HSE06 predicts that the In-Sn-Bi compound In3SnBi (P21/m, No. 11) (remark: doubtful) has a density of states within about 0.2 eV of the Fermi level of 0.239 states/eV per atom. LDA gives rhodium germanide (RhGe2) (Fm-3m, No. 225) a density of states within about 0.2 eV of the Fermi level of 0.406 states/eV per atom, a mean Fermi velocity of 7.503 10⁵ m/s, a shear modulus (Hill average) of 18.37 GPa, a Young's modulus (Hill average) of 52.92 GPa, an elastic constant C11 of 170.0 GPa and an elastic constant C12 of 137.8 GPa. r²SCAN predicts that the Ag-Mg compound Ag5Mg3 (C2/m, No. 12) (lattice fixed to that of Ag5Ga3) has a density of states within about 0.2 eV of the Fermi level of 0.272 states/eV per atom. PBEsol gives the Mo-Ir-Co compound MoIr2Co (Cmcm, No. 63) ((001)-plane biaxial strain: -0.75%) a density of states within about 0.2 eV of the Fermi level of 0.850 states/eV per atom, an energy relative to the unstrained cell of 3.294 meV/atom and a mean in-plane stress, positive in tension of -5.213 GPa. BEEF-vdW predicts that the Fe-Pb compound Fe5Pb (P-3m1, No. 164) has a density of states within about 0.2 eV of the Fermi level of 0.658 states/eV per atom, a spin polarisation near the Fermi level of -32.29 % and a largest spin moment on one atom of 2.620 μB. TM predicts that PtPd3Ni4 (I4/mmm) (-1.5% biaxial strain in the (001) plane) has a density of states within about 0.2 eV of the Fermi level of 1.306 states/eV per atom, a spin polarisation near the Fermi level of -72.30 % and a largest spin moment on one atom of 0.801 μB. r²SCAN predicts that Mg2Au3Ag4 (C2/m) (at 10 GPa) has a density of states within about 0.2 eV of the Fermi level of 0.220 states/eV per atom. r2SCAN+rVV10 gives tin titanium selenide (SnTiSe4) (C2/m, No. 12) a density of states within about 0.2 eV of the Fermi level of 0.280 states/eV per atom. MS-B86bl gives CrRh5 (P4/mmm) (+2.4% uniaxial strain along [100], other dimensions held) a density of states within about 0.2 eV of the Fermi level of 1.099 states/eV per atom, an energy relative to the unstrained cell of 12.15 meV/atom and a uniaxial stress, positive in tension of 12.17 GPa. PBEsol gives the La-Rh-Cu-Au compound La4Rh2Cu3Au (Cm, No. 8) ((001)-plane biaxial strain: +1%) a density of states within about 0.2 eV of the Fermi level of 0.631 states/eV per atom, an energy relative to the unstrained cell of 0.998 meV/atom and a mean in-plane stress, positive in tension of 0.797 GPa. WC+SOC gives YLu2Hg3 (P4/mmm) a density of states within about 0.2 eV of the Fermi level of 0.868 states/eV per atom. r²SCAN predicts that the V-Ag-In compound VAg6In (P4/mmm, No. 123) (remark: not the ground state) has a density of states within about 0.2 eV of the Fermi level of 0.393 states/eV per atom, a spin polarisation near the Fermi level of 15.94 %, a shear modulus (Hill average) of 25.90 GPa, a Young's modulus (Hill average) of 71.32 GPa, an elastic constant C11 of 116.5 GPa and an elastic constant C12 of 83.41 GPa.